First-principles data

gallium–thallium neutral-atom pair in isolation, lowest-energy state found, classical scattering from the repulsive branch, as a function of c.m. collision energy by scalar-relativistic r2SCAN (remark: not checked against measurements) → momentum-transfer cross section (at 100 eV) 4.83 Å², momentum-transfer cross section (at 300 eV) 3.15 Å², momentum-transfer cross section (at 1000 eV) 1.77 Å², momentum-transfer cross section (at 3000 eV) 0.981 Å²
oxygen–gallium neutral-atom pair in isolation, lowest-energy state found, classical scattering from the repulsive branch, as a function of c.m. collision energy by scalar-relativistic PBE0 (remark: not checked against measurements) → momentum-transfer cross section (at 100 eV) 2.34 Å², momentum-transfer cross section (at 300 eV) 1.34 Å², momentum-transfer cross section (at 1000 eV) 0.635 Å², momentum-transfer cross section (at 3000 eV) 0.287 Å²